We ran DFT (PBEsol) on Nb5MoPt2 in P-4m2, #115 and found that its energy of formation is -0.4 eV/atom.
When Ta4Ag7PdCu4 in I4mm, #107 is calculated with N12, the energy of formation is 0.2 eV/atom.
We ran PET-OMat-S (machine-learned potential) on Co4NiPt4Cu in Cm, #8 and found that its energy of formation is 0.0 eV/atom.
We ran PET-OMat-S (machine-learned potential) on Ta3Nb2V2N7 in P3m1, #156 and found that its energy of formation is -1.1 eV/atom.
We ran DFT (PBEsol) on Ta2Ru5Rh in Amm2 and found that its energy of formation is -0.2 eV/atom.
We ran MS1 on HfAuAl in P-6m2, #187 and found that its energy of formation is -0.7 eV/atom.
When an ultrathin sheet of NbW2Mo2S10 in Cm, #8 (1 layer) is calculated with MACE-MPA-0 (machine-learned potential) (remark: doubtful: it includes the strain energy of another functional's geometry), the energy of formation is -0.9 eV/atom.
We ran DFT (PBEsol) on Hf2B3 in Cmcm and found that its energy of formation is -1.0 eV/atom.
We ran HSE06 hybrid DFT on W2Rh3Zn in P4/mmm, #123 (remark: doubtful: it includes the strain energy of another functional's geometry) and found that its energy of formation is -0.3 eV/atom.
When Zr2Ge in P4/nmm, #129 is calculated with BEEF-vdW, the energy of formation is -0.6 eV/atom.
We ran r2SCAN meta-GGA on KInS in Cmcm, #63 and found that its energy of formation is -1.0 eV/atom.
We ran r2SCAN meta-GGA on Ti3Cu2 in I4/mmm, #139 and found that its energy of formation is -0.1 eV/atom.